Simulation summary

1. Mn at the Σ13 (320) symmetric tilt grain boundary about [001] in fcc Cu, solute swapped for a Cu atom 1.7 Å from the plane of the boundary, one per 0.69 nm² of boundary area: r2SCAN (remark: this method missed its lab check) E_seg vs. substitutional solute in bulk Cu (E_seg < 0: segregation favored) -0.15 eV
2. O atom elimination from GeO(OH)2 upon gas-phase electron capture to leave the Ge(OH)2⁻ anion: PBE0-D3(BJ)//ωB97X-D3(BJ) (remark: not checked against measurements) thermochemical threshold at 0 K 3.25 eV
3. RuAl (Pm-3m), free-standing [100] NW (diameter 0.95 nm), 16 atoms per unit cell, composition Al8Ru8: r2SCAN (remark: magnetic here, unlike the bulk, perhaps spuriously; functionals differ widely on its moments) DOS at EF 0.727 states/(eV atom)
4. CuAl2 (I4/mcm), N-O pair (interstitial N and interstitial O), θ phase structure, 96-site supercell, 4.42 Å apart, sharing no host neighbours, N beside 4 Al, O beside 4 Al: r2SCAN (remark: not checked against measurements) Eb (positive if bound) -0.071 eV
5. amorphous InGaZnO4 of low density (4.75 g/cm³), H atom (of a hydroxyl; nearest O at 0.982 and 1.92 Å; its O has Zn at 2.02 Å (which has 4 O), In at 2.09 Å (5 O)) at interstitial H (charge -1; as a hydroxyl; nearest metals Zn at 2.4 Å, In at 2.6 Å, In at 2.6 Å, In at 2.9 Å and Zn at 3.2 Å): LAK on r2SCAN geometries (remark: such values missed their lab check, which had only other elements; a learned potential made the glass; it may ionize in a larger cell; metals trap two of the electrons, and in HSE06 such forms are almost never as stable as charge +1) ²H quadrupolar coupling constant (C_Q) 0.241 MHz, quadrupolar asymmetry 0.04
6. aqueous cleavage of the Si-O bond of SiF3-OSO2OH (a cluster model of SiO2 in sulfuric acid) by HF, 3 additional explicit H₂O, etchant at 1 mol L⁻¹, associative reaction path: B3LYP-D4/C-PCM (remark: this method missed its lab check) free-energy increase ΔG at 25 °C between the two states identified by ωB97M-V as setting the barrier 23.6 kJ mol⁻¹
7. the gas-phase dissociative ionization e⁻ + nPr → C2H4 + CH3⁺ + 2 e⁻, parent molecule: propyl radical: ωB97M-V//ωB97X-D3(BJ) (remark: not checked against measurements) thermochemical threshold at 0 K 10.75 eV
8. gas-phase reaction Bi(OMe)3 + H2O → Bi(OH)(OMe)2 + MeOH: transition-state theory on CCSD(T)//PBE0-D3(BJ) (remark: not checked against measurements; the barrier from the reactants' complex may be much higher) base-10 logarithm of the per-molecule reaction rate in s⁻¹ at 200 °C and p(co-reactant) = 100 Pa -0.1, base-10 logarithm of the per-molecule reaction rate in s⁻¹ at 300 °C and p(co-reactant) = 100 Pa 0.3, base-10 logarithm of the per-molecule reaction rate in s⁻¹ at 400 °C and p(co-reactant) = 100 Pa 0.6
9. NbOI2-structured monolayer NbOCl2, uniform polarization reversal at fixed lattice: HSE06 on r2SCAN+rVV10 geometries (remark: not checked against measurements; not at this method's own saddle) switching barrier 40.82 meV per 8-atom cell
10. bcc Mo Σ3 (111)[1-10] symmetric tilt GB with C at the boundary, interstitial solute, N/A = 1.45 nm⁻²: r2SCAN + Landauer transport (remark: this method missed its lab check on pure metals' clean boundaries; may not be converged) solute-induced increase in specific grain boundary resistance 0.055 fΩ m², areal resistance 0.842 fΩ m², mean electron reflectance 50.5 %, Landauer conductance per unit area 0.5995 ×10¹⁵ S/m²
11. 6-atom ruthenium nucleus on the clean NiAl(110) surface, unreacted adsorbed state: RPBE (remark: the same calculation in r2SCAN+rVV10 missed its lab check; a larger cell may hold a lower, longer shape; its magnetic state differs between methods) energy of the heaped or upright form less the flat-lying form 0.62 eV
12. an isolated pair of neutral Al and Pt atoms, lowest electronic state found, classical scattering by the repulsive part of the potential, by centre-of-mass energy: scalar-relativistic ωB97M-V (remark: not checked against measurements) transport cross-section σtr at E = 100 eV 3.88 Å², transport cross-section σtr at E = 300 eV 2.42 Å², transport cross-section σtr at E = 1000 eV 1.26 Å², transport cross-section σtr at E = 3000 eV 0.637 Å²
13. Cl⁻ + RuFCl2⁺ ion-pair channel of gas-phase RuFCl3 under electron impact: PBE0-D3(BJ)//ωB97X-D3(BJ) (remark: not checked against measurements; a ground state's spin is unsure) thermochemical threshold at 0 K 8.60 eV
14. C14 Laves phase KAu2, after r2SCAN structural relaxation: HSE06 + Boltzmann transport with a constant mean free path (remark: the same calculation in r2SCAN missed its lab check) ordinary RH at 295 K (H ∥ a, low-field limit, negative if electron-like) -0.693 ×10⁻¹⁰ m³/C, RH (ordinary, B → 0, B ∥ c, T = 295 K, negative if electron-like) -5.20 ×10⁻¹⁰ m³/C, ordinary RH at 295 K (low-field limit, directional average, negative if electron-like) -2.19 ×10⁻¹⁰ m³/C
15. reaction Ni(tmeda)Cl2* → Ni(tmeda)Cl* + Cl* on Ni-terminated δ-Ni2Si(100) (axes b < a < c), tmeda: tetramethylethylenediamine: optB88-vdW//rev-vdW-DF2 (remark: this method puts whole depositions too far uphill) reaction energy with each species adsorbed separately -1.18 eV
16. Si(100)-(2×1), with one F on each dimer atom, etch step (*Si)2(*SiF)Si• + Br2(g) → (*Si)2(*SiF)SiBr + Br(g) (the dangling bond taking Br from Br2), 1.18 nm² cell: r2SCAN+rVV10 (remark: this method missed its lab check on barriers; no saddle was found; semilocal DFT tends to lower or remove radicals' barriers) activation barrier with respect to the path's initial configuration 0.00 eV
17. wurtzite GaN with 8.33% Zn and 8.33% Ti on the cation sublattice, σ = 0, single SQS configuration, Ga40Zn4Ti4N48: r2SCAN+rVV10 average Bader charge per Ga atom 1.67 e, average Bader charge per Zn atom 1.12 e, average Bader charge per Ti atom 2.04 e, average Bader charge per N atom -1.65 e
18. wurtzite AlN with Ca on 8.33% of the cation sites and Ti on 8.33% of the cation sites, (0001) film at +1% biaxial strain, one quasi-random Al40Ca4Ti4N48 cell, single domain: r2SCAN+rVV10 (remark: this method missed its lab check) d33,eff of a clamped film along the film normal 7.01 pm/V
19. aqueous Si-O scission with HF as the etching species (Si(OH)F2-OSi(OH)3 cluster for SiO2), 3 additional explicit H₂O, etchant at 1 mol L⁻¹, associative reaction path: PBE0-D3(BJ)/SMD//B3LYP-D4 (remark: this method missed its lab check; the change with temperature is unreliable) log10 k (Eyring, per bond, k in s⁻¹, 80 °C, 1 M etchant) 6.6
20. 2H-WS2 (P63/mmc), interstitial Na, with the pure elements as reservoirs: HSE06 (remark: a lower state may be missing; not checked against measurements) midgap formation energy 0.08 eV, preferred defect charge q with the electron chemical potential at mid-gap 1 e, E_f(q = +1, EF = E_VBM) -0.72 eV
21. SiO2 on Si(110), O atom (bonded to 2 Si at 1.61 to 1.64 Å with an angle of 137°; 2.6 Å from the defect's centre; 5.4 Å into the amorphous SiO2 from the interface) at an O vacancy (charge 0; 4.7 Å into the amorphous SiO2 from the interface) in a stack: PBEsol ΔSCF on HSE06 geometries (remark: atoms' shifts narrowly missed their lab check; one small model of the interface) ΔEB(O 1s) relative to the same atom in the defect-free system -0.29 eV, contribution of initial-state effects to the oxygen 1s XPS shift compared with the same atom without the defect -0.05 eV, final-state term of ΔEB(O 1s) relative to the same atom in the defect-free model -0.24 eV
22. gas-phase dissociative ionization e⁻ + ScEtCl2 → ScCl2 + C2H5⁺ + 2 e⁻: r2SCAN-D4//ωB97X-D3(BJ) (remark: not checked against measurements) thermochemical threshold at 0 K 11.10 eV
23. AsH3 on the clean bixbyite Y2O3(111) surface, coverage 0.52 per nm², reacted: split into AsH2 (on Y) and H (on O), 1 As-H bond opened: r2SCAN+rVV10 (remark: not checked against measurements; other products may be lower) reactive chemisorption energy, gas-phase reference (negative = exothermic) -1.89 eV
24. single Ru atom on unsupported graphene with a six-carbon hole (one ring) functionalized with H, one per rim atom on all 6 rim atoms, adsorbed state, relaxed: r2SCAN+rVV10 (remark: this method missed its lab check) absolute out-of-plane displacement from the sheet mid-plane 1.61 Å
25. Cl adatom on Al/Rh-terminated RhAl(110): r2SCAN+rVV10//rev-vdW-DF2 (remark: the same calculation in rev-vdW-DF2 missed its lab check on binding energies) harmonic free energy of adsorption at 10 Pa and 200 °C -2.70 eV, harmonic free energy of adsorption at 10 Pa and 300 °C -2.50 eV, harmonic free energy of adsorption at 10 Pa and 400 °C -2.29 eV
26. gas-phase dissociation Ta(O)Me3 → Ta(O)Me2 + CH3: ωB97M-V//ωB97X-D3(BJ) (remark: not checked against measurements) bond dissociation energy (BDE) at 0 K 3.52 eV
27. MgO (Fm-3m), Ga_{Mg} defect, defect charge +1, carrier-phonon scattering not included: r2SCAN + T-matrix and Boltzmann transport (remark: this method missed its lab check on dopants that give free carriers; the defect's scattering is probably a little low) defect concentration nd that lowers κL by 10% at 300 K 4.5e+19 cm^-3, defect concentration nd that lowers κL by 50% at 300 K 8.1e+20 cm^-3
28. single Rh adatom on Rh(111) with 1/4 ML of adsorbed C: PBEsol (remark: the added element's arrangement is assumed) closest C separation at the diffusion saddle point (lowest-barrier hop) 1.79 Å, perpendicular height at the transition state for the most favourable hop, referenced to the clean surface's highest atom 1.23 Å, q_Bader at the saddle point of the easiest hop 0.27 e, unsigned Hirshfeld spin moment of the adatom in the transition state for the easiest hop 0.00 Bohr magnetons
29. C at the asymmetric 22° grain boundary (10 -9 -1 7)/(5 -11 6 7) in hcp Ru, lowest arrangement found, 1.69 solute atoms per nm²: LAK + Landauer transport (remark: the same calculation in r2SCAN missed its lab check on pure metals' clean boundaries; the solute changed the boundary's structure) solute-induced increase in specific grain boundary resistance -0.019 fΩ m², areal resistance 0.645 fΩ m², 1 − T̄ for electrons incident from the (10 -9 -1 7) grain (T̄ = mean transmission probability) 50.1 %, 1 − T̄ for electrons incident from the (5 -11 6 7) grain (T̄ = mean transmission probability) 51.2 %, Landauer conductance per unit area 0.7856 ×10¹⁵ S/m²
30. the gas-phase dissociative ionization e⁻ + TiCl3(OMe) → TiCl3⁺ + OCH3 + 2 e⁻: PBE0-D3(BJ)//ωB97X-D3(BJ) (remark: not checked against measurements) thermochemical threshold at 0 K 12.85 eV
31. gaseous SnF4(py), py: pyridine: PBE0-D3(BJ) permanent dipole moment 9.43 D, ε_HOMO -9.07 eV, calculated E_gap (HOMO-LUMO) 6.55 eV, ZPE 262.2 kJ mol⁻¹, S° at T = 298 K 454 J/(mol K), harmonic wavenumber of the strongest infrared band 635 cm^-1
32. amorphous In2O3, O atom (bonded to 4 In at 2.15 to 2.55 Å), defect-free, quenched sample 2: HSE06 on r2SCAN geometries (remark: such values missed their lab check; a learned potential made the glass) C_Q (e²qQ/h) of ¹⁷O 2.85 MHz